optB86b-vdW predicts that Nb3Br8 (space group R-3m) has a magnetic moment of 0.00 Bohr magnetons per atom.
HSE06+D3 gives Ti2GaN (space group P63/mmc) an isotropic shear modulus of 143 GPa, a polycrystalline elastic modulus E of 346 GPa, an isotropic Poisson's ratio of 0.211, a C$_{11}$ of 387 GPa, a C$_{12}$ of 95.6 GPa and a C$_{13}$ of 118 GPa.